Simulation summary

When an unsupported (101) nanosheet comprising 6 cationic layers of t-ZrO2 (P42/nmc) (hkl referred to a 3.6×3.6×5.2 Å cell, p(1×2) surface cell, clean surfaces, 2 Al substituting Zr and 1 O vacancy per 91 Å², dopants at the film centre) is calculated with LDA on r2SCAN+rVV10 geometries (remark: not checked against measurements), the Al solution energy referenced to α-Al2O3 and m-ZrO2 is 1.051 eV per Al and the magnitude of the doping-induced change in the vacuum-level step is 0.24 eV.